crystal & system & method & remark & result \\
\hline
the gas-phase abstraction Ti(CH3CH(CH3)O)4 + CH3 → Ti(CH3CH(CH2)O)(CH3CH(CH3)O)3 + CH4 & - & ωB97M-V//ωB97X-D3(BJ) & this method missed its lab check on activation energies & activation enthalpy ΔH‡ at 298 K for the doublet pathway from isolated reactants 50.5 kJ/mol \\
vapor-phase conversion of MoH(O)$_2$I and SiH$_4$ into MoH$_2$(O)$_2$ and SiH$_3$I by exchange of ligands & - & ωB97M-V//ωB97X-D3(BJ) & not checked against measurements & enthalpy barrier at 298 K with respect to the free reactants on the singlet potential energy surface 80.8 kJ/mol \\
the gas-phase protolysis Al(CH3CH(CH3)O)(CH3)2 + CH3CH2OH → Al(CH3CH2O)(CH3)2 + CH3CH(CH3)OH & - & ωB97M-V//ωB97X-D3(BJ) & this method missed its lab check on activation energies; the saddle lies below the separated products & enthalpy barrier at 298 K with respect to the free reactants on the singlet potential energy surface -66.2 kJ/mol \\
gas-phase conversion of SiF(OCH$_3$)$_3$ to Si(OCH$_3$)$_4$ via protonolysis by CH$_3$OH with release of HF & - & r2SCAN-D4//ωB97X-D3(BJ) & the same calculation in ωB97M-V missed its lab check on activation energies & enthalpy barrier at 298 K with respect to the free reactants on the singlet potential energy surface 80.4 kJ/mol \\
gas-phase addition of N$_2$H$_4$ to RuOF$_4$ to form Ru(NH$_2$NH)(OH)F$_4$ & - & PBE0-D3(BJ)//ωB97X-D3(BJ) & not checked against measurements; spin-contaminated & enthalpy barrier at 298 K with respect to the free reactants on the singlet potential energy surface 3.9 kJ/mol \\
the gas-phase protolysis Hf(N(CH3)2)3Cp + HCOOH → Hf(N(CH3)2)3(HCOO) + CpH & - & r2SCAN-D4//ωB97X-D3(BJ) & the same calculation in ωB97M-V missed its lab check on activation energies; part of the path wasn't followed, so the barrier may be higher & enthalpy barrier at 298 K with respect to the free reactants on the singlet potential energy surface 20.4 kJ/mol \\
gas-phase protolysis MoHCp(CO)3 + HI → MoHI(CO)3 + CpH & - & PW6B95-D3(BJ)//ωB97X-D3(BJ) & the same calculation in ωB97M-V missed its lab check on activation energies & enthalpy barrier at 298 K with respect to the free reactants on the singlet potential energy surface 128.9 kJ/mol \\
gas-phase conversion of GeCl$_4$ to GeCl$_3$N(CH$_3$)$_2$ via protonolysis by HN(CH$_3$)$_2$ with release of HCl & - & PBE0-D3(BJ)//ωB97X-D3(BJ) & the same calculation in ωB97M-V missed its lab check on activation energies; the saddle lies below the separated products & enthalpy barrier at 298 K with respect to the free reactants on the singlet potential energy surface 17.4 kJ/mol \\
gas-phase silylation Ru(acac)2(CO)2 + SiH2Cl2 → Ru(SiHCl2)(acac)(CO)2 + Hacac & Hacac: acetylacetone (enol), acac: acetylacetonate & ωB97M-V//ωB97X-D3(BJ) & not checked against measurements; part of the path wasn't followed, so the barrier may be higher & enthalpy barrier at 298 K with respect to the free reactants on the singlet potential energy surface 83.3 kJ/mol \\
gas-phase abstraction from AlF$_3$ by GeH$_3$ to form AlF$_2$ and GeH$_3$F & - & ωB97M-V//ωB97X-D3(BJ) & this method missed its lab check on activation energies; the saddle lies below the separated products & activation enthalpy ΔH‡ at 298 K for the doublet pathway from isolated reactants 62.8 kJ/mol \\
the gas-phase oxidative addition CoCl2 + CH3CH2I → Co(C2H5)Cl2I & - & PBE0-D3(BJ)//ωB97X-D3(BJ) & the same calculation in ωB97M-V missed its lab check on activation energies; the saddle lies below the product; backside and radical paths weren't searched & Δ‡H at 298 K (quartet path, vs. separated reactants) 57.9 kJ/mol \\
the gas-phase ligand exchange RuH3(O)F + SiH4 → RuH4(O) + SiH3F & - & PBE0-D3(BJ)//ωB97X-D3(BJ) & not checked against measurements; a species has a lower, rearranged form & enthalpy barrier at 298 K with respect to the free reactants on the singlet potential energy surface 9.0 kJ/mol \\
gas-phase ligand exchange Mo((CH3)3CN)2Cl2 + Si2H6 → MoH((CH3)3CN)2Cl + SiH3SiH2Cl & - & r2SCAN-D4//ωB97X-D3(BJ) & not checked against measurements & enthalpy barrier at 298 K with respect to the free reactants on the singlet potential energy surface 80.9 kJ/mol \\
gas-phase abstraction from RhCl(CO)$_2$ by GeH$_3$ to form Rh(CO)$_2$ and GeH$_3$Cl & - & PW6B95-D3(BJ)//ωB97X-D3(BJ) & the same calculation in ωB97M-V missed its lab check on activation energies; the saddle lies below the separated products & activation enthalpy ΔH‡ at 298 K for the doublet pathway from isolated reactants -91.3 kJ/mol \\
gas-phase conversion of RuOClF$_3$ to RuOCl$_2$F$_2$ via protonolysis by HCl with release of HF & - & r2SCAN-D4//ωB97X-D3(BJ) & the same calculation in ωB97M-V missed its lab check on activation energies & enthalpy barrier at 298 K with respect to the free reactants on the singlet potential energy surface 13.9 kJ/mol \\
gas-phase reaction CpRh(C2H4)2 + PH$_3$ → Rh(C$_2$H$_4$)$_2$(PH$_2$) + C5H6 & - & r2SCAN-D4//ωB97X-D3(BJ) & the same calculation in ωB97M-V missed its lab check on activation energies & enthalpy barrier at 298 K with respect to the free reactants on the singlet potential energy surface 108.3 kJ/mol \\